Compound	System	Theory	Remark	Reactant adsorption energy before reaction (negative means binding) [eV]	Reaction energy from the separated reactants to the separated products [eV]	Reaction energy with products still adsorbed, relative to the separated reactants [eV]	E_des(product) [eV]
non-crystalline SiO2 with 4.1 F atoms per square nanometre	ligand transfer F* + Zn(CH3)2 → CH3* + ZnF(CH3), which hands CH3 to a top Si atom (originally bonded to 3 O and 1 F), 1.45 nm² surface cell	ωB97M-V//r²SCAN+rVV10 with a CCSD(T) cluster correction	not checked against measurements; one patch of a glass that a learned potential made; the surface is metastable, as it has a lower form	-0.40	0.38	-0.08	0.46